Computed values

Crystal  System  Method  Remark  Result
amorphous InGaZnO$_4$ quenched at 3 K/ps  O atom (bonded to 1 In, 1 Ga and 2 Zn; 3.85 Å from the defect) at interstitial H (charge -1; as H on metal; nearest metals Zn at 1.7 Å, Zn at 1.9 Å, In at 2.2 Å, Ga at 2.7 Å and Ga at 3.1 Å)  LAK on r²SCAN geometries  such values missed their lab check; a learned potential made the glass; usually not the lowest form at this charge; includes a lasting rearrangement of the glass  quadrupole coupling C_Q of ¹⁷O 2.44 MHz
amorphous phase of In-Ga-Zn-O with 2:1:1 cation stoichiometry  O atom (bonded to 1 In, 1 Ga and 1 Zn; 1.60 Å from the defect) at interstitial H (charge +1; as a hydroxyl; nearest metals Zn at 2.2 Å, Ga at 2.4 Å, Zn at 2.4 Å, In at 2.6 Å and In at 2.8 Å)  r²SCAN  such values missed their lab check; a learned potential made the glass  quadrupole coupling C_Q of ¹⁷O 3.35 MHz; field-gradient asymmetry η 0.76
amorphous oxide of In and Zn in the atomic ratio 1:1  O atom (bonded to 1 In and 3 Zn; 3.01 Å from the defect) at an O vacancy (charge +2; the missing O was bonded to 3 In and 1 Zn; nearest metals Zn at 2.1 Å, In at 2.4 Å, In at 2.6 Å, In at 2.7 Å and Zn at 2.8 Å)  r²SCAN  such values missed their lab check; a learned potential made the glass  quadrupole coupling C_Q of ¹⁷O 4.03 MHz; field-gradient asymmetry η 0.21
amorphous oxide of In and Ga in the atomic ratio 1:1  O atom (bonded to 1 In and 2 Ga; 2.96 Å from the defect) at interstitial H (charge -1; as H on metal; nearest metals Ga at 1.7 Å, In at 2.0 Å, Ga at 2.7 Å, In at 3.3 Å and In at 3.3 Å)  r²SCAN  such values missed their lab check; a learned potential made the glass; usually not the lowest form at this charge  quadrupole coupling C_Q of ¹⁷O 5.29 MHz; field-gradient asymmetry η 0.14